aqueous [In(OH)2(H2O)4]⁺, octahedral, singlet by ωB97M-V/SMD//B3LYP-D4 with no outer waters -> IAO charge on In 1.63 e, mean IAO fragment charge per aquo ligand 0.15 e, average net charge per OH⁻ ligand from IAO population analysis -0.62 e, maximum hydrogen IAO charge 0.436 e
In(C5H10NO2S)(H2O)4²⁺ (aq), pentagonal bipyramidal, singlet, ligand bound by 1 amine N, 1 carboxyl O and 1 thioether S; ligand, in any protonation state: L-methioninate by ωB97M-V/SMD//B3LYP-D4 with no outer waters -> IAO charge on In 1.47 e, intrinsic atomic orbital charge on the L-methioninate ligand -0.13 e, mean IAO fragment charge per aquo ligand 0.17 e, maximum hydrogen IAO charge 0.444 e